Computed values

Calculations on the point defect V_Ge⁰ in GeHf₃ (P1, triclinic) (32 atoms per supercell) with GGA-PBEsol yield a DOS within ~0.4 eV of EF of 0.927 states/eV per atom.